DFT results

At the DFT (LDA) level, NaCaAs (space group F-43m) shows a calculated minimum direct energy gap of 1.815 eV.